First-principles data

Tl$_3$VSe$_3$S (#160)
functional: vdW-DF2
hole mass (harmonic mean over directions): 1.046 m_e
highest zone-centre vibration of the computed cell: 427.7 cm⁻¹
energy of mixing from Tl3VS4 and Tl3VSe4 in the I-43m structure: -1.934 meV/atom

Al$_2$InSe$_2$S$_2$ (#8)
functional: LDA
remark: doubtful: it includes the strain energy of another functional's geometry
energy of mixing from In3Se2S2 and Al3Se2S2 in the C2/m structure: 31.38 meV/atom

TiNbMoZn (#99), -1% uniaxial strain along [001]
functional: rVV10
volume: 16.4 Å³ per atom

Ag$_2$CdO$_4$ (#88)
functional: PBEsol
formation energy: -0.41 eV per atom

MnGaGe (#129), -1.6% uniaxial strain along [100]
functional: MACE-MPA-0 (machine-learned potential)
remark: without LO-TO splitting
highest zone-center phonon frequency: 214 cm⁻¹

NiAgC$_4$N$_4$ (#63)
functional: r2SCAN+D3(BJ)
formation energy: 0.49 eV per atom

Ti$_4$N (#65)
functional: MACE-MPA-0 (machine-learned potential)
lowest optical phonon at the zone centre (negative if imaginary): 72.39 cm⁻¹

fluorite-type PtSn$_2$, +2% biaxial strain in the (111) plane
functional: optB88-vdW
density of states within about 0.2 eV of the Fermi level: 0.416 states/eV per atom
mean Fermi velocity: 8.318 10⁵ m/s
energy relative to the unstrained cell: 5.158 meV/atom
mean in-plane stress, positive in tension: 1.601 GPa